fluorine substituting for oxygen in amorphous indium gallium oxide with In:Ga = 3:1, O site, originally CN = 3 with r(O–Ga) = 1.81, 1.99 Å and r(O–In) = 2.10 Å, E_C − E_F = 0, w.r.t. ½F₂ and ½O₂ by HSE06 (relaxed in HSE06) (remark: a learned potential made the glass; not checked against measurements; one site in one model) -> defect formation energy, q = +1 -1.02 eV
amorphous InGaZnO₄ with a low mass density of 5.24 g cm⁻³, O atom (bonded to 1 In, 2 Ga and 1 Zn; 3.30 Å from the defect) at an O vacancy holding one H (charge -1; as H on metal; the missing O was bonded to 2 In and 2 Zn; nearest metals In at 1.5 Å, In at 2.1 Å, Zn at 2.5 Å, Zn at 2.6 Å and Ga at 3.9 Å) by LAK on r2SCAN geometries (remark: such values missed their lab check; a learned potential made the glass; metals trap two of the electrons, and in HSE06 such forms are almost never as stable as charge +1) -> C_Q(¹⁷O) 1.24 MHz
amorphous Si3N4 with 4.3 NH2 and 4.3 NH per nm², Mo(CO)6 adsorbed on a full inhibitor layer of benzenethiol (bound by PhSH + NH2* → C6H5S* + NH3; 3.4 per nm²), less one molecule per cell,, 1.16 nm² cell by transition-state theory on r2SCAN+rVV10 (remark: not checked against measurements; one patch of a glass that a learned potential made; the slab has a lower form; with estimated vibrations) -> Arrhenius activation energy of molecular desorption at 250 °C 0.38 eV, log10 of the frequency factor for molecular desorption in s⁻¹ at 250 °C 16.4, log10[k_des,mol (s⁻¹)] at 150 °C 11.9, log10[k_des,mol (s⁻¹)] at 250 °C 12.8
fluorinated wurtzite ZnO(10-10), with 11.9 F per nm², surface F atom (bonded to 2 Zn; level with the surface's top heavy atom; one of 4 alike) by PBEsol ΔSCF on r2SCAN+rVV10 geometries (remark: its lab check passed, but had no case like this; the surface is metastable, as it has a lower form) -> F 1s ionization potential (IP, relative to vacuum, aligned to one experimental line) 690.63 eV
amorphous hydrogenated silicon carbonitride (a-SiCN:H) containing 39 at.% hydrogen (Si₃₆N₂₂C₂₈H₅₄ model), reaction Si-CH3 + CH3OH → Si-OCH3 + CH4 of one molecule with one Si-CH3 bond, at the bond site of the lowest-energy saddle point identified by r2SCAN on r2SCAN+rVV10 geometries (remark: barely checked against measurements; the glass is a bond-switching model; probably about 0.2 eV too low, to judge by coupled cluster on molecules) -> ΔE‡ relative to the molecule's lowest minimum beside the bond 1.73 eV
OH-terminated amorphous Ta₂O₅ (4.7 OH nm⁻²), reaction [C2H3O2]* + MoO2Cl2 → Cl* + [C2H3O2]MoO2Cl* at a full inhibitor layer of acetic acid (bound by AcOH + OH* → C2H3O2* + H2O; 3.9 per nm²), lateral cell area: 1.27 nm² by HSE06-D3(BJ)//r2SCAN+rVV10 (remark: not checked against measurements; in the adsorbed product the ligand only bridges to the surface; one patch of a glass that a learned potential made; the reference layer relaxed to a lower form; the slab has a lower form) -> ΔE, separated reactants → adsorbed products -0.84 eV
H atom transfer from adsorbed CH₃NC(CH₃)NCH₂ to the Al-terminated RuAl(100) surface, leaving CH₃NC(CH₃)NCH* by r2SCAN+rVV10//rev-vdW-DF2 (remark: not checked against measurements) -> reaction energy with each species adsorbed separately 1.00 eV
the gas-phase reaction Hf(CH3O)(MeCp)2(CH3) + cyclo[OSiH2OSiH2] → Hf(OSiH2OSiH2CH3)(CH3O)(MeCp)2, second reactant: a molecular model of a siloxane ring of two Si; surface modeled: silica by r2SCAN-D4//ωB97X-D3(BJ) (remark: not checked against measurements) -> activation enthalpy ΔH‡ at 298 K for the singlet pathway from isolated reactants 26.1 kJ/mol